KGd2CuS4 (Cmcm) was studied in DFT-r2SCAN, where its mean phonon frequency (K) equals 116 cm-1, its mean phonon frequency (Gd) equals 108 cm-1, its mean phonon frequency (Cu) equals 118 cm-1 and its mean phonon frequency (S) equals 230 cm-1.